Simulation summary

1. amorphous InGaZnO4 (cooled at 270 K/ps), In atom (neighbours O at 2.10, 2.11, 2.13 and 2.14 Å; nearest metal In at 3.12 Å; 2.18 Å from the defect) with the most spin in its sphere at an O vacancy (charge +1; the missing O was bonded to 2 In, 1 Ga and 1 Zn; nearest metals Ga at 1.9 Å, Zn at 2.0 Å, In at 2.2 Å, In at 2.3 Å and In at 3.7 Å): HSE06 on r2SCAN geometries (remark: not checked against measurements; a learned potential made the glass; it may ionize in a larger cell; this method's Ga and In couplings were 30 to 70% too small in two measured radicals; the isotropic part lacks core polarization; this form is never the stable one in HSE06) A_iso(¹¹⁵In) 1662 MHz, ¹¹⁵In HFCC (smallest-magnitude principal component) 1632 MHz, second-strongest principal hyperfine coupling to the indium-115 nucleus 1635 MHz, principal hyperfine parameter A_ii of ¹¹⁵In (largest in magnitude) 1719 MHz